Computed values

crystal & symmetry & case & method & remark & result \\
\hline
baddeleyite-type hafnium dioxide & - & Rh$_\text{Hf}$ defect, charge +2, spin 3/2, about C1 symmetry, nucleus: O with 1 Rh at 1.90 Å and 2 Hf at 2.11 to 2.17 Å, 1.9 Å from the atom with the most spin & HSE06 hybrid DFT & a lower, rearranged state exists & p-projected spin magnetization within the atom's PAW sphere 0.115 electrons \\
the aqueous cleavage of the Si-N bond of Si(OH)3-NHSiH3 (a cluster model of silicon nitride) by OH⁻ & - & 1 further explicit water, etchant at 1 mol/L, associative path & PBE0-D3(BJ)/SMD//B3LYP-D4 & this method missed its lab check; the change with temperature is unreliable; with so few waters the barrier may be far off; ωB97M-V's Si-N barriers are far below those from measured etch rates & log10(k$_{Eyring}$/s⁻¹) per bond at 80 °C with 1 mol/L etchant 4.6 \\
pristine Rh(111) & - & band of the antisymmetric C-H stretch of CH3 bonded to Al and Rh (2 modes per cell) at the reacting site before the step Cl* + AlMe2* → AlMe2Cl (earlier: AlMe2Cl monomer dissociates at its bond to Cl), computational cell 1.0 nm² in area & r2SCAN+rVV10 & such values missed their lab check in r2SCAN+rVV10 & intensity-weighted band centre (harmonic) 3014 cm-1; Morse estimate of the anharmonic vibrational wave number 2871 cm-1; harmonic wavenumber with deuterium substituted for hydrogen 2228 cm-1 \\
AlH(CH3)2 adsorbed on Al/Ni-terminated NiAl(110) precovered with 3.0 Me-amd per nm² & - & 1.64 nm² cell, Me-amd: N,N'-dimethylacetamidinate & optB88-vdW//rev-vdW-DF2 & a rough estimate, and no saddle & energy for the molecule to squeeze through the adlayer, with the gas-phase molecule as zero 0.12 eV \\
SiCl$_{4}$ coadsorbed with a pre-existing C$_{6}$H$_{6}$ adlayer (1.7 per nm²) on Si-terminated C54-TiSi$_{2}$(111) & - & slab area 1.82 × 10⁻¹⁴ cm² per cell & RPBE//rev-vdW-DF2 & the same calculation in rev-vdW-DF2 missed its lab check on clean surfaces & ΔE$_{ads}$ (negative for stable adsorption) 0.16 eV \\
HCOO on Ru(10$\bar{1}$5) with 2.2 TMM nm⁻² preadsorbed & - & 1.35 nm² cell, tmm: trimethylenemethane & rev-vdW-DF2 & the layer has a lower arrangement that the search missed; the search may have missed a lower arrangement of the layer & minimum adsorbate–surface O–Ru distance 2.08 Å; O–C bond length in the adsorbate 1.27 Å; C–H bond length in the adsorbate 1.11 Å \\
Ni/Mg(0001) (single adatom, B step, triangular microfacet) & - & - & r2SCAN+rVV10 & the adatom is metastable, as it's lower once it enters or rearranges the surface & d$_{NN}$(Mg) at the step foot 2.37 Å; absolute value of the Hirshfeld magnetic moment at the step's foot 0.00 μ_B \\
planar-constrained hexagonal h-Al$_{0.75}$Sc$_{0.25}$N with 4.17% of the cations replaced by Ca and 4.17% by Si & - & stress-free, Al$_{32}$Sc$_{12}$Si$_{2}$Ca$_{2}$N$_{48}$ SQS supercell, one configuration & r2SCAN+rVV10 & not checked against measurements & lattice parameter a 3.419 Å; c 4.267 Å \\
a-GaZnO (Ga:Zn = 1:5) & - & O atom (bonded to 1 Ga and 2 Zn at 1.82 to 1.91 Å), quenched structure 5, no defects & r2SCAN with semicore states & such values missed their lab check; a learned potential made the glass & ¹⁷O quadrupolar coupling constant C_Q 5.06 MHz \\
reaction CpZrCl3* + Al(CH$_{3}$)$_{2}$* → CpZrCl2* + Al(CH$_{3}$)$_{2}$Cl* on the Al-terminated ZrAl$_{3}$(110) surface (D0_23 structure) & - & - & r2SCAN+rVV10//rev-vdW-DF2 & the same calculation in rev-vdW-DF2 missed its lab check; the barrier may be too low, as DFT didn't follow the whole path & transition-state energy relative to the separately adsorbed reactants 0.19 eV \\
one N atom on free-standing monolayer h-BN with a four-atom hole (one N and its three neighbours) whose 6 rim atoms are replaced by O & - & - & HSE06-D3(BJ) on r2SCAN+rVV10 geometries & r2SCAN+rVV10 missed the one such barrier measured; changing places with one of the sheet's atoms may be far easier; partly strain, at r2SCAN+rVV10's lattice constant & transition-state energy for permeation relative to the free atom 0.47 eV; transition-state energy for passing through the sheet, relative to ½ N$_{2}$ 5.34 eV; transition-state energy for passing through, relative to an adatom on the pristine sheet 0.67 eV \\
interstitial Mg in amorphous SiOCN containing 11% H & - & q = 0, cell-to-cell mean & r2SCAN+rVV10 on r2SCAN geometries & not checked against measurements; the glass is a bond-switching model; a lower path may be missing & energy barrier to migrate 10 Å from the most stable site 2.23 eV \\
gas-phase dissociative electron attachment e⁻ + Pt(CO)3(CNMe) → Pt(CO)3⁻ + CNMe & - & CNMe: methyl isocyanide & B2GP-PLYP-D3(BJ)//ωB97X-D3(BJ) & not checked against measurements & thermochemical threshold E$_{th}$(0 K) -0.33 eV \\
the reaction SiH3CH3* → SiH2CH3* + H* on Ni/Si-terminated NiSi(111) precovered with 1.9 (Cp) per nm² & - & 1.54 nm² cell & rev-vdW-DF2 & this method missed its lab check on clean surfaces' barriers; the clean surface's cell may differ in width & coverage-induced shift of the transition-state energy from its clean-surface value, both relative to the gas phase 0.06 eV \\
aluminium nitride & - & Sb$_\text{N}$ defect, charge +2, spin 1, about Cs symmetry, nucleus: Al with 3 N at 1.83 to 1.86 Å and 1 Sb at 2.48 Å, 2.48 Å from the atom with the most spin, mean of 2 alike & DD-PBE0 on HSE06 geometries & the isotropic part lacks core polarization & isotropic hyperfine parameter a for ²⁷Al 1.10 MHz; axial part b of the aluminum-27 hyperfine interaction (A∥ = A$_{iso}$ + 2b) 5.86 MHz \\
reaction Ru(tmm)(CO)3* → Ru(CH2C(CH)CH2)(CO)3* + H* on Al-terminated RuAl(100) precovered with 5.0 C2H5 per nm² & - & 1.61 nm² cell, tmm: trimethylenemethane & rev-vdW-DF2 & this method missed its lab check on clean surfaces' barriers & E$_{TS}$ − E$_{IS}$, with the adsorbed reactant as initial state 2.49 eV; apparent activation energy relative to the gas-phase reactant 2.14 eV \\
reaction Co(iPr-amd)* + H* → Co* + HiPr-amd* on Co/Si-terminated CoSi2(110) & - & HiPr-amd: N,N'-diisopropylacetamidine, iPr-amd: N,N'-diisopropylacetamidinate & harmonic transition-state theory on rev-vdW-DF2 & this method missed its lab check on barriers & log10 of the forward rate constant in site⁻¹ s⁻¹ at 200 °C and unit coverages 3.3; log10 of the forward rate constant in site⁻¹ s⁻¹ at 300 °C and unit coverages 5.1; log10 of the forward rate constant in site⁻¹ s⁻¹ at 400 °C and unit coverages 6.4; common logarithm of the rate constant of the back reaction in s⁻¹ per site, at 300 °C and unit coverages 4.7 \\
As-vacancy defect near the interface between HfO$_{2}$ and GaAs(110) & - & 5.0 Å deep in GaAs, measured from interface 1 (upper (110) face of GaAs against HfO$_{2}$), 4 Ga neighbours & HSE06 hybrid DFT & one site in one model & M$_{tot}$ (spin) for charge state +3 0.00 μ_B; shortest Ga-Ga distance across the vacancy in charge state +3 4.81 Å \\
interstitial oxygen near the interface between amorphous La$_{2}$O$_{3}$ and the underlying amorphous SiO$_{2}$ & - & charge-dependent bonding (+2: 4 La + 1 O, -2: 4 La), 3.2 Å within a-La$_{2}$O$_{3}$ from interface 1 & HSE06 hybrid DFT & one site in one model; a metastable level; includes a wider rearrangement of the stack; the defect moves or rebonds away from this site; not converged with the cell's size; this method missed its lab check & (+2/+1) charge transition level above the a-La$_{2}$O$_{3}$ VBM 2.13 eV; trap level (+2/+1) below E$_{C}$ of a-La$_{2}$O$_{3}$ 2.59 eV; (+2/+1) charge transition level above the a-SiO$_{2}$ VBM 4.24 eV; trap level (+2/+1) below E$_{C}$ of a-SiO$_{2}$ 3.23 eV; (+1/0) charge transition level above the a-La$_{2}$O$_{3}$ VBM 1.10 eV; trap level (+1/0) below E$_{C}$ of a-La$_{2}$O$_{3}$ 3.63 eV \\
amorphous In-Ga-Zn oxide (In:Ga:Zn = 4:1:1) & - & O atom (neighbours In at 2.18 Å (which has 5 O), In at 2.26 Å (5 O), In at 2.31 Å (6 O), In at 2.35 Å (5 O); 2.15 Å from the defect) at an O vacancy (charge +2; the missing O was bonded to 2 In and 1 Zn; nearest metals Zn at 1.9 Å, In at 1.9 Å, In at 2.3 Å, In at 3.1 Å and In at 3.2 Å) & r2SCAN meta-GGA & not checked against measurements; a learned potential made the glass; without the cell's charged background, about 0.2 eV higher per unit of positive charge; with the core hole its sign may differ & initial-state O 1s binding energy relative to the average for oxygen in the defect-free film 0.15 eV; initial-state O 1s core-level binding energy shift relative to the same atom in the defect-free structure 0.36 eV \\
zirconium(IV) carbide & #225 & Pd$_\text{Zr}$ defect & r2SCAN meta-GGA & not checked against measurements & dissolution energy of Pd with elemental bulk Pd and Zr as reference states 5.56 eV \\
cubic indium sesquioxide & - & nearest-neighbor F$_\text{i}$–Mo$_\text{In}$ pair, charge 0, spin 1, on the In site with 6 O at a mean 2.19 Å, about C1 symmetry, nucleus: Mo with 6 O at 1.96 to 2.17 Å and 1 F at 2.07 Å, part of the defect and with the most spin & HSE06 hybrid DFT & not checked against measurements & quadrupole coupling constant e²qQ/h of ⁹⁵Mo -5.80 MHz; asymmetry parameter η 0.76 \\
hydroxylated (0001) surface of wurtzite ZnO with 5.6 bridging OH groups per nm² & - & Hf atom (bonded to 4 N, and to 2 O of the surface) of intact adsorbed Hf(NMe2)4, adsorbate coverage of 0.92 per nm² & r2SCAN+rVV10 & the slab has an unscreened polarization field; a bond of the surface opens & minimum bond distance r$_{min}$(Hf–N) 2.09 Å; longest Hf-N bond distance 2.25 Å; min. Hf-O bond length (to surface) 2.21 Å; maximum Hf–O bond distance to the substrate 2.22 Å; Δz above the uppermost heavy atom of the adsorbate-free surface 1.7 Å \\
amorphous phase of In-Ga-Zn-O with 3:2:1 cation stoichiometry & - & Zn atom (bonded to 4 O; 3.23 Å from the defect) at an O vacancy (charge 0; the missing O was bonded to 1 In, 1 Ga and 1 Zn; nearest metals Zn at 2.1 Å, In at 2.3 Å, Ga at 2.5 Å, Ga at 2.6 Å and Zn at 3.2 Å) & r2SCAN meta-GGA & such values missed their lab check; a learned potential made the glass & ⁶⁷Zn NQCC (C_Q) 16.6 MHz; electric field gradient asymmetry parameter 0.84 \\